Computed values

At the GGA-PBEsol level, MnVCo$_{6}$In$_{4}$ (C2/m, #12) shows a V/N of 13.5 Å³/atom.

According to HSE, half-Heusler NbRuSb (-1.2% biaxial strain parallel to (001)) has a calculated energy band gap of 0.98 eV.

At the HSE level, Ga$_{2}$PN (P3m1, #156) shows a density of electronic states g(E) within roughly 0.2 eV on either side of the Fermi level of 0.041 states/eV per atom.

According to HISS, Cs$_{2}$ZnGeCl$_{6}$ (Fm$\bar{3}$m, #225) (remark: doubtful: the cell's symmetry or starting geometry may have kept it from a lower structure) has a V/N of 27.2 Å³/atom.

According to HSE, NbCoGa2 (P4/mmm) (-3% uniaxial strain along [100]) has a V/N of 14.0 Å³/atom.

At the GGA-PBEsol level, Ba$_{2}$Ag$_{2}$Al (Immm, #71) shows a bulk modulus K of 35 GPa.

According to r²SCAN, CdSnTe2 (R-3m) has a density of 6.697 g/cm³, a mean NN distance of 3.088 angstrom, a lattice parameter a of 4.420 angstrom, a cell parameter along the c axis of 21.38 angstrom and a ⟨d$_{NN}$⟩ (Cd site, 6-fold coordination) of 3.063 angstrom.

According to GGA-PBEsol, InB$_{5}$P$_{6}$ (R3, #146) (remark: without LO-TO splitting) has a maximum zone-center phonon frequency (no LO-TO splitting) of 768 cm-1.